Within r2SCAN molecular dynamics, the recoil ejection of O from the surface of rearranged form of fluorinated wurtzite ZnO(10-10), with F (kick along the outward normal to the O atom, which has 3 O-Zn bonds to the surface and lies 1.73 Å below the highest atom, 1.34 nm² cell at 0 K, one trajectory after a recoil of 7.284 eV) is found to have a force pulling the O back (at 5.88 fs) of 3.52 eV/Å, a force pulling the O back (at 12.64 fs) of 4.90 eV/Å, a force pulling the O back (at 20.09 fs) of 3.48 eV/Å, a force pulling the O back (at 32.65 fs) of 1.20 eV/Å, a force pulling the O back (at 49 fs) of 0.65 eV/Å and a force pulling the O back (at 70 fs) of 0.24 eV/Å.